HSE06 on r2SCAN+rVV10 geometries predicts that a rock-salt SrO supercell with 1 of its 16 Sr atoms replaced by Mg (stress-free) (remark: not checked against measurements) has a formation energy with respect to 0.937 rocksalt SrO + 0.063 rocksalt MgO of 96.0 meV per formula unit.